rutile SnO2 (P42/mnm), Cd on Sn's site, charge -1, spin 1/2, about C2h symmetry, nucleus: Sn with 6 O at 1.99 to 2.08 Å, 2.04 Å from the atom with the most spin, mean of 2 alike | PBEsol on HSE06 geometries (remark: the isotropic part lacks core polarization) | isotropic component of the tin-119 hyperfine tensor: 115 MHz | axial component b of the tin-119 hyperfine tensor (A∥ = A<sub>iso</sub> + 2b): 0.94 MHz